DFT (r2SCAN) run on LaMgZn (P-6m2) finished: ρλ along the worst axis = 21.1 ×10⁻¹⁶ Ω m²
DFT (r2SCAN) run on Sc4Rh2Pd (R-3m) finished: ρλ along the worst axis = 15.1 ×10⁻¹⁶ Ω m²
DFT (r2SCAN) run on Fe2WAl (P4/mmm) finished: ρλ along the worst axis = 27.9 ×10⁻¹⁶ Ω m²
DFT (r2SCAN) run on Sr2CuZrS5 (Cmc21) finished: ρλ along the worst axis = 873 ×10⁻¹⁶ Ω m²